PET-OMat-S (machine-learned potential) run on tetragonal MnCo₄Ni₃ (P-4m2), +0.8% biaxial strain in the (100) plane finished: strain-induced change in total energy = 0.819 meV atom⁻¹, average of the two in-plane principal stresses (tension taken as positive) = 1.424 GPa
MACE-MPA-0 (machine-learned potential) run on hexagonal CrNbN₂ (P-6m2) finished: ΔHf = -0.64 eV/atom
DFT (PBEsol) run on A15 Mo3Os (Pm-3n), +2.4% biaxial strain in the (001) plane finished: frequency of the lowest Γ-point optical mode (negative values denote imaginary frequencies) = 82.36 cm-1
DFT (PBEsol) run on orthorhombic Fe₂PtPd₃Ni₂ (Amm2), on the lattice of Fe2CoPd3Ni2 finished: nearest-neighbor distance averaged over all atoms = 2.521 Å, average distance from the Pt site to its 12 nearest neighbors = 2.625 Å
DFT (PBE) run on cubic Li₃TlTe₃ (Pm-3m), +1% biaxial strain in the (111) plane finished: lattice parameter a = 6.039 Å, density = 4.586 g/cm3, nearest-neighbor distance averaged over all atoms = 3.019 Å, minimum first-shell distance around Tl = 3.019 Å, d_max from Tl to its first coordination shell = 3.019 Å, εzz (z normal to the (111) plane) = -1.342 %
PET-OMat-S (machine-learned potential) run on CoPt3AgCd3 (P4mm) finished: frequency of the lowest Γ-point optical mode (negative values denote imaginary frequencies) = 63.06 cm-1
DFT (PBEsol) run on monoclinic ZrWMo₂N₄ (P2/m), at 1.5 GPa finished: volume per atom = 10.3 Å³ per atom
rev-vdW-DF2 run on chalcopyrite MgGeAs₂ finished: harmonic mean of the directional hole effective masses = 0.140 m0
SevenNet-0 (machine-learned potential) run on orthorhombic TaTi₃N₄ (Pmm2) finished: volume per atom = 10.2 Å³ per atom
DFT (PBE) run on rhombohedral Li₂TaNbO₆ (R3), -1.5% biaxial strain in the (0001) plane finished: calculated Eg^dir = 3.598 eV
CHGNet 0.3.0+D3(BJ) (machine-learned potential) run on tetragonal Ta₂O₅ (I4/mmm) finished: total-energy difference E − E_Cmmm = 148.2 meV atom⁻¹
DFT-LDA run on monoclinic Zn₂Hg₂Se₃Te (Pm), +2.4% uniaxial strain along [100], other dimensions held finished: strain-induced change in total energy = 4.925 meV atom⁻¹, longitudinal stress in uniaxial tension (+) or compression (−) = 2.442 GPa
DFT (PBE) run on monoclinic TaNbN (Cm), -0.8% uniaxial strain along [100] finished: volume per atom = 13.5 Å³ per atom
MACE-MPA-0 (machine-learned potential) run on orthorhombic Tl₂ClI (Amm2) finished: frequency of the lowest Γ-point optical mode (negative values denote imaginary frequencies) = -37.60 cm-1
DFT (PBE) run on RbLaHf2O6 (P4/mmm) finished: calculated Eg^dir = 3.582 eV
DFT (PBE) run on TiWNi2Si4 (P2/m) finished: volume per atom = 13.4 Å³ per atom
DFT (PBEsol) run on AuAg9InSb (Pm) finished: density of states within about 0.4 eV of the Fermi energy = 0.265 states/eV per atom
DFT (PBE) run on cubic TaMo (Pm-3m) finished: density = 13.65 g/cm3, nearest-neighbor distance averaged over all atoms = 2.797 Å, lattice parameter a = 3.229 Å, average distance from the Ta site to its 8 nearest neighbors = 2.797 Å
DFT (PBE) run on trigonal Ga₂NP (P3m1), -1.5% uniaxial strain along [11-20] finished: calculated energy gap = 0.00 eV
DFT (PBEsol) run on In₅GaTe₆, atomically thin sheet finished: calculated Eg^dir = 1.669 eV
DFT (PBE) run on tetragonal ZnLa₄HgSe₈ (I-4) finished: volume per atom = 32.4 Å³ per atom
GFN1-xTB (tight binding) run on rhombohedral In₄Al₃P₃As₄ (R3m) (remark: without LO-TO splitting) finished: highest-frequency Γ mode without LO–TO splitting = 421 cm-1
DFT (PBE) run on tetragonal MnFeNi₆ (P4/mmm) finished: density of states within about 0.2 eV of the Fermi energy = 0.718 states/eV per atom, spin polarisation near the Fermi level = -35.30 %, largest on-site spin moment = 3.184 μB
DFT (PBE) run on orthorhombic TbFeNi₂Sn₂ (Amm2) finished: volume per atom = 17.8 Å³ per atom
RPBE run on rhombohedral Ni₂HfMnO₆ (R3), on the lattice of Ni2HfTiO6 finished: magnetization M = 0.70 μ_B/atom
DFT (PBEsol) run on orthorhombic YSc₂F₉ (Cmmm) finished: ΘD (elastic) = 468.9 K
DFT (r2SCAN) run on Ru5Pt (P-6m2) finished: density of states within about 0.2 eV of the Fermi energy = 0.900 states/eV per atom
PET-MAD-S 1.6+D3(BJ) (machine-learned potential) run on monoclinic GeSn₃S₅Se₃ (Pm), -0.8% biaxial strain in the (001) plane finished: strain-induced change in total energy = 1.472 meV atom⁻¹, average of the two in-plane principal stresses (tension taken as positive) = -1.288 GPa
DFT (PBEsol) run on tetragonal HfCoNiSi₂ (I-4m2) finished: lattice parameter a = 3.688 Å, lattice parameter c = 9.630 Å, density = 8.930 g/cm3, nearest-neighbor distance averaged over all atoms = 2.356 Å
DFT (PBE) run on orthorhombic TiW (Cmmm), +0.8% biaxial strain in the (010) plane finished: density of states within about 0.2 eV of the Fermi energy = 1.429 states/eV per atom, average vF = 3.900 10⁵ m/s, strain-induced change in total energy = 1.627 meV atom⁻¹, average of the two in-plane principal stresses (tension taken as positive) = 2.351 GPa
SCAN run on Al6P5As (C222) finished: harmonic mean of the directional hole effective masses = 0.344 m0
PBE+D3 run on monoclinic CuC₅N₃H₄S (P2₁) finished: effective mass of electrons = 4.69 m0